DFT results

With r²SCAN, we obtain for Co2ZnGa (I4/mmm) a mass per unit volume of 8.94 g/cm³, a cohesive energy of the solid of 3.51 eV/atom and an electronic density of states at the Fermi level N(EF) of 0.542 per eV per atom.
Calculations on RhCu6Au (Fm-3m) with r²SCAN yield a mass per unit volume of 11.25 g/cm³, a cohesive energy of the solid of 4.04 eV/atom and an electronic density of states at the Fermi level N(EF) of 0.441 per eV per atom.
Calculations on NbFeAs (Pnma) with r2SCAN+rVV10 yield a mass per unit volume of 8.73 g/cm³, an energy relative to competing phases of 133 meV/atom, a cohesive energy of the solid of 5.33 eV/atom and an electronic density of states at the Fermi level N(EF) of 0.57 per eV per atom.
Calculations on Ba3Rh4Pb4 (I4/mmm) with GGA-PBE yield a mass per unit volume of 8.69 g/cm³, an energy relative to competing phases of 31 meV/atom, a cohesive energy of the solid of 3.99 eV/atom and an electronic density of states at the Fermi level N(EF) of 0.63 per eV per atom.
With r²SCAN, we obtain for ReGa (P3m1) a mass per unit volume of 14.08 g/cm³, a cohesive energy of the solid of 5.12 eV/atom and an electronic density of states at the Fermi level N(EF) of 0.46 per eV per atom.
With r²SCAN, we obtain for Mg3Pd2Hg (P4/mmm) a mass per unit volume of 7.80 g/cm³, an energy relative to competing phases of 2 meV/atom, a cohesive energy of the solid of 2.86 eV/atom and an electronic density of states at the Fermi level N(EF) of 0.32 per eV per atom.
With r²SCAN, we obtain for tetragonal WO3 (P4/ncc) a mass per unit volume of 7.11 g/cm³, an energy relative to competing phases of 5 meV/atom and a cohesive energy of the solid of 6.43 eV/atom. When WO3 (P21/c) is measured, the density is 7.16 g/cm³ and the cohesive energy is 2439.8 kJ/mol (standard enthalpy of atomisation at 298 K).
Calculations on YCuPb (P63mc) with r²SCAN yield a mass per unit volume of 8.89 g/cm³, an energy relative to competing phases of 20 meV/atom, a cohesive energy of the solid of 4.12 eV/atom and an electronic density of states at the Fermi level N(EF) of 0.12 per eV per atom.